Computed values

[DFT-PBEsol] Rh4Ni in R-3m: transverse speed of sound in a polycrystal = 3.601 km/s, elastic Debye temperature = 507.3 K
[r2SCAN+SOC] Hg5ZnTe6 in P3m1, Cd substituting for Hg (site 3 of 5), 1 in 15: substitution energy = -0.6 eV
[PBEsol+D3(BJ)] Mg₅CaAs₄ (112̄0) surface in P3̄m1, 4.3-Å-thick slab: electron affinity = 3.4 eV
[PET-OMAD-S (machine-learned potential)] Sn₃AuCa₃Ge₂ in P6̄2m: volume = 24 Å³ per atom